First-principles data

We ran DFT (r2SCAN) on W<sub>3</sub>GeSi<sub>5</sub> (space group Fmm2) and found that its a-axis length is 4.570 angstrom, its unit-cell parameter b is 13.71 angstrom and its c is 7.863 angstrom.

We ran DFT (LDA) on NiSnSb<sub>2</sub> (space group R3m) and found that its a-axis length is 4.175 angstrom, its c is 21.42 angstrom, its mass density is 6.484 g/cm³, its average nearest-neighbor distance ⟨d<sub>NN</sub>⟩ is 2.520 angstrom and its closest atom–atom distance is 2.409 angstrom.

We ran DFT-PBE on wurtzite cadmium sulfide and found that its a-axis length is 4.194 angstrom and its c is 6.825 angstrom. As measured, it has a = 4.137, c = 6.716 Å (300 K).

When GaAlSb<sub>2</sub> (space group R3m) is calculated with DFT-PBE, the a-axis length is 4.402 angstrom, the c is 21.55 angstrom, the mass density is 4.687 g/cm³, the average nearest-neighbor distance ⟨d<sub>NN</sub>⟩ is 2.694 angstrom and the closest atom–atom distance is 2.693 angstrom.